First-principles data

t-ZrO2 (101) slab in vacuum (P42/nmc, 6 cation layers), indexed on a 3.6 × 3.6 × 5.2 Å cell, bare, doped with 1 Al for Zr and 1 interstitial H per 45 Å² cell, dopants in the second cation layer | PBEsol on r2SCAN+rVV10 geometries (remark: not checked against measurements) | solution energy (taking up corundum and H2O and giving off monoclinic ZrO2): 0.708 eV per Al | change on doping in the vacuum-level step (face near the dopants minus far face): -0.24 eV
freestanding HfO2 membrane with (100) faces and 6 cation layers, derived from the polar oIII polymorph (Pca2_1), polar axis c, 1×2 cell, bare, doped with 2 Al for Hf and 1 O vacancy per 51 Å² cell, dopants in the outermost cation layer | r2SCAN+rVV10 (remark: not checked against measurements; the doped film is only metastable) | solution energy (taking up corundum and giving off monoclinic HfO2): -0.009 eV per Al | change on doping in the vacuum-level step (face near the dopants minus far face): 0.45 eV